Simulation summary

monoclinic Li2PRbSSe3 [Cm] by hybrid DFT (HSE06) (remark: doubtful: it includes the strain energy of another functional's geometry) → mixing energy relative to Li2RbPS4 and Li2RbPSe4 in the I-42m structure 2.638 meV/atom